crystal & symmetry & case & method & remark & result \\
\hline
Sc2FeCo3 & P63/mmc & (10-10) surface, 8.4 Å film & r²SCAN & doubtful & surface formation energy 1.98 J/m² \\
AlCu$_2$Sc & Fm$\bar{3}$m, No. 225 & (110) surface plane, 4.3 Å thick film & rVV10 & - & E$_{vac}$ − E$_F$ 3.87 eV \\
FePtPdCu & I-4m2 & neutral Pd-on-Pt antisite, 32-atom cell, from the pure elements & MACE-MPA-0 (machine-learned potential) & - & E$_f$ 0.26 eV \\
TiPt8 & I4/mmm & Au substituting for Pt (next to 11 Pt and 1 Ti), 4.17% Au & HSE & - & DOS within ~0.4 eV of E$_F$ 0.653 states/eV per atom \\